PoSe2 (C2/m) | r²SCAN+D3(BJ) | arithmetic mean of the Voigt and Reuss shear moduli: 16.61 GPa | E_VRH: 41.66 GPa | ν (Hill average): 0.254
KSrAs (No. 129) | PET-OMAD-S+D3(BJ) (machine-learned potential) | arithmetic mean of the Voigt and Reuss shear moduli: 7.42 GPa | E_VRH: 19.85 GPa | c11: 37.22 GPa | c12: 4.51 GPa | c13: 16.66 GPa | c33: 34.17 GPa
AgZnInSe3 (Cm) | PBEsol | arithmetic mean of the Voigt and Reuss shear moduli: 18.13 GPa | E_VRH: 49.16 GPa | ν (Hill average): 0.356 | aggregate compressional wave velocity VP: 3.778 km s⁻¹ | speed of sound (shear waves, polycrystal): 1.787 km s⁻¹ | Debye temperature (elastic): 203.1 K
HfTa2W8 (No. 12) | PET-MAD-S 1.6 (machine-learned potential) | arithmetic mean of the Voigt and Reuss shear moduli: 98.88 GPa | E_VRH: 255.2 GPa | ν (Hill average): 0.290 | aggregate compressional wave velocity VP: 4.287 km s⁻¹ | speed of sound (shear waves, polycrystal): 2.329 km s⁻¹ | Debye temperature (elastic): 302.9 K